Computed values

| crystal | symmetry | case | method | remark | E_form [eV] |
|---|---|---|---|---|---|
| Zr2Ir2CoNiAl2 | P-4m2, tetragonal | neutral vacancy on the Co sublattice, 32 atoms per supercell, pure elements as reference | DFT (PBEsol) | - | 0.18 |
| SnGeSTe | Pm, monoclinic | neutral S-on-Te antisite, 32 atoms per supercell, pure elements as reference | HSE06 hybrid DFT | doubtful: it includes the strain energy of another functional's geometry | -0.47 |
| CaIn2TiO6 | R3, rhombohedral | neutral vacancy on the O sublattice (3-fold site), 40 atoms per supercell, pure elements as reference | r2SCAN meta-GGA | - | 4.80 |
| ordered Si0.5Ge0.2Sn0.3 | Imm2, orthorhombic | neutral vacancy on the Ge sublattice (next to 4 Sn), 30 atoms per supercell, pure elements as reference | DFT-LDA | doubtful: it includes the strain energy of another functional's geometry | 1.41 |
| Pt4PdS8 | R-3m, rhombohedral | neutral vacancy on the Pt sublattice (site 2 of 2), 26 atoms per supercell, pure elements as reference | PET-OMAD-S (machine-learned potential) | - | 1.03 |
| TeSO4 | Cc, monoclinic | neutral vacancy on the O sublattice (site 4 of 4), 24 atoms per supercell, pure elements as reference | HSE06 hybrid DFT | - | 2.46 |
| La2Y3ScTe6 | P-1, triclinic | neutral La self-interstitial, 36 atoms per supercell, pure elements as reference | MS-PBEl | doubtful: it includes the strain energy of another functional's geometry | 1.88 |
| V4W5 | I4/mmm | neutral V-on-W antisite (14-fold site), 27-atom cell, W-rich | r2SCAN meta-GGA | - | 0.35 |
| vacancy-ordered double perovskite Rb2TeI6 | P4/mnc, tetragonal | neutral I-on-Te antisite, 36 atoms per supercell, pure elements as reference | DFT-LDA | doubtful: it includes the strain energy of another functional's geometry | 1.45 |
| ordered GaP0.375As0.625 | Cm, monoclinic | neutral vacancy on the P sublattice (site 1 of 3), 32 atoms per supercell, pure elements as reference | PBEsol+D3(BJ) | doubtful: it includes the strain energy of another functional's geometry | 3.10 |
| Mg2Pd3As2 | C2/m, monoclinic | neutral vacancy on the As sublattice, 28 atoms per supercell, pure elements as reference | DFT (PBEsol) | - | 1.29 |
| Pt2Pd5Al | Pbam, orthorhombic | neutral N in an interstitial position, 32 atoms per supercell, pure elements as reference | r2SCAN meta-GGA | - | 1.89 |
| MoRh7 | Fm-3m, cubic | neutral vacancy on the Rh sublattice (next to 12 Rh), 32-atom cell, Rh-rich growth conditions | r2SCAN+D3(BJ)-ATM | - | 2.04 |
| La2PtZn3Ga4 | P-4m2 | neutral Ga vacancy (site 2 of 3), 40-atom cell, from the pure elements | optPBE-vdW | doubtful: it includes the strain energy of another functional's geometry | 1.21 |
| TaPtTe5 | Cmcm, orthorhombic | neutral Te-on-Pt antisite, 42 atoms per supercell, pure elements as reference | HSE06+D3(BJ) | doubtful: it includes the strain energy of another functional's geometry | 2.09 |
| MgNi | P63/mmc, hexagonal | neutral vacancy on the Ni sublattice, 36-atom cell, Ni-rich growth conditions | MACE-MPA-0 (machine-learned potential) | - | 1.10 |